crystal  symmetry  theory  result
La2O  P4/mmm  r2SCAN  net magnetic moment μ 0.00 μB per atom
Pb contact to BP (110)  -  r2SCAN  interfacial energy γ 1.62 J m⁻²